First-principles data

dissociation of adsorbed N<sub>2</sub>O into adsorbed NO and N on O-precovered Ir(111) (9.7 O atoms per nm²), 1.03 nm² cell; harmonic transition-state theory on r²SCAN+rVV10//rev-vdW-DF2 (remark: the same calculation in rev-vdW-DF2 missed its lab check on clean surfaces' barriers; the layer rearranges into a higher form than its reference, and a lower one may exist; the search may have missed a lower arrangement of the layer); log10 k<sub>fwd</sub> (s⁻¹) at 200 °C: -3.6; log10 k<sub>fwd</sub> (s⁻¹) at 300 °C: -1.1; log10 k<sub>fwd</sub> (s⁻¹) at 400 °C: 0.6; log10 of the reverse rate coefficient in s⁻¹ per surface site at 300 °C, for unit coverages of the reacting species: 5.3; log₁₀ of the reaction probability per gas-surface collision at 300 °C, without blocking by the layer: -12.9
the reaction Rh(C2H4)2(acac)* → Rh(C2H4)2* + acac* on Rh(111) precovered with 10.2 Si per nm², 1.57 nm² cell, acac: acetylacetonate; harmonic transition-state theory on optB88-vdW//rev-vdW-DF2 (remark: the same calculation in rev-vdW-DF2 missed its lab check on clean surfaces' barriers; the surface itself rearranges; a bond is so stretched that an adsorbate may be little more than its pieces; an adsorbed state may be short-lived; the saddle has no imaginary mode on a rigid slab; may be too fast, as any rise to the separated fragments isn't counted); log10 k<sub>fwd</sub> (s⁻¹) at 200 °C: 12.2; log10 k<sub>fwd</sub> (s⁻¹) at 300 °C: 12.4; log10 k<sub>fwd</sub> (s⁻¹) at 400 °C: 12.5
RuOF<sub>4</sub>* → RuOF<sub>3</sub>* + F* on Ru(0001) precovered with 7.9 CO/nm², 1.02 nm² cell; harmonic transition-state theory on optB88-vdW//rev-vdW-DF2 (remark: the same calculation in rev-vdW-DF2 missed its lab check on clean surfaces' barriers; may be too fast, as any rise to the separated fragments isn't counted); log10 k<sub>fwd</sub> (s⁻¹) at 200 °C: 9.7; log10 k<sub>fwd</sub> (s⁻¹) at 300 °C: 10.4; log10 k<sub>fwd</sub> (s⁻¹) at 400 °C: 10.8; log₁₀ of the reaction probability per gas-surface collision at 300 °C, without blocking by the layer: 0.0
dissociation of adsorbed HCOOH into adsorbed COOH and H on F-precovered Mo(321) (10.8 F atoms per nm²), 1.11 nm² cell; harmonic transition-state theory on r²SCAN+rVV10//rev-vdW-DF2 (remark: the same calculation in rev-vdW-DF2 missed its lab check on clean surfaces' barriers); log10 k<sub>fwd</sub> (s⁻¹) at 200 °C: 7.0; log10 k<sub>fwd</sub> (s⁻¹) at 300 °C: 7.9; log10 k<sub>fwd</sub> (s⁻¹) at 400 °C: 8.5